Compound & System & Method & Remark & Work function [eV] \\
\hline
VOCl & sheet, +1.2% biaxial strain in its plane & LDA & - & 5.43 \\
S$_{5}$Te$_{3}$W$_{4}$ & nanosheet & PBE & doubtful & 5.08 \\
HfNbSe$_{6}$Zr & nanosheet, -0.75% in-plane biaxial strain & WC & - & 5.21 \\
HfS$_{2}$Se$_{2}$Sn & nanosheet, uniaxial Δa/a$_{0}$ = +0.5%, with a the shortest lattice vector & PBE & doubtful & 5.92 \\